1. Fr2KAuF6 (space group Fm-3m): r2SCAN meta-GGA nearest-neighbour bond length d(Au–F) 2.12 angstrom, nearest-neighbour bond length d(K–F) 2.55 angstrom, nearest-neighbour bond length d(Fr–F) 3.31 angstrom